HSE run on α-aluminum oxide (space group R-3c), vacancy–F complex (VAl–FO), charge 0, spin 1, about C1 symmetry, nucleus: Al with 6 O at 1.85 to 1.99 Å, 1.86 Å from the atom with the most spin (remark: the isotropic part lacks core polarization) finished: ²⁷Al isotropic hyperfine coupling constant = -9.95 MHz, axial part b of the aluminum-27 hyperfine interaction (A∥ = A_iso + 2b) = 0.70 MHz
HSE run on aluminum nitride, vacancy–O complex (VN–ON), charge -1, spin 1/2, about Cs symmetry, nucleus: Al with 3 N at 1.91 to 1.95 Å, 2.65 Å from the atom with the most spin, mean of 2 alike (remark: the isotropic part lacks core polarization) finished: ²⁷Al isotropic hyperfine coupling constant = 341 MHz, axial part b of the aluminum-27 hyperfine interaction (A∥ = A_iso + 2b) = 19.5 MHz